First-principles data

Cleavage through a sheet of P on Ge sites in the (111) plane of Ge (Fd-3m) (1.79 P per nm² or 1 per 4 primitive cells of the plane, neutral cell, cut between atomic planes 2.46 Å apart) was studied in PBEsol on rescaled r2SCAN geometries (remark: not checked against measurements), where its change in work of separation per P solute atom vs. the undoped crystal, without surface relaxation equals -1.07 eV, its maximum traction under rigid separation (estimated at the r2SCAN peak-traction opening) equals 14.2 GPa and its relative shift of the maximum traction from the pure-crystal value, estimated at the opening of maximum traction in r2SCAN equals -10.5 %.